First-principles data

S3 Zr1 [#11], under +2% of biaxial strain in the (001) plane by HSE06 hybrid DFT -> calculated widest DOS gap near the Fermi level E_F 2.131 eV, calculated energy gap between occupied and unoccupied states 2.131 eV; vs lab value: unstrained S3 Zr1 (monoclinic, P21/m): optical gap 2.17 eV (single crystal, optical transmission)
Cd1 Mg1 S1 Se1 [#156] by HSE06 hybrid DFT -> calculated widest DOS gap near the Fermi level E_F 2.782 eV, calculated energy gap between occupied and unoccupied states 2.782 eV
Mg1 O2 Zn1 [#160] by PBE+D3(BJ) -> calculated widest DOS gap near the Fermi level E_F 1.709 eV, calculated energy gap between occupied and unoccupied states 1.709 eV; vs lab value: Mg0.5Zn0.5O (alloy): band gap 4.5 eV (film)
4H-SiC by HSE06 hybrid DFT -> calculated widest DOS gap near the Fermi level E_F 3.187 eV, calculated energy gap between occupied and unoccupied states 3.187 eV; vs lab value: band gap 3.26 eV (4H, indirect)
Se1 Te1 W1 [#164] by DFT (PBEsol) -> calculated widest DOS gap near the Fermi level E_F 0.587 eV, calculated energy gap between occupied and unoccupied states 0.587 eV
cotunnite-type CaH2 [#62] by DFT (PBEsol) -> calculated widest DOS gap near the Fermi level E_F 2.830 eV, calculated energy gap between occupied and unoccupied states 2.830 eV
Ge3 N4 [#220] by HSE06@PBE -> calculated widest DOS gap near the Fermi level E_F 2.980 eV, calculated energy gap between occupied and unoccupied states 2.980 eV
Al2 In1 O6 Sc1 [#164] by HSE06 hybrid DFT -> calculated widest DOS gap near the Fermi level E_F 4.644 eV, calculated energy gap between occupied and unoccupied states 4.644 eV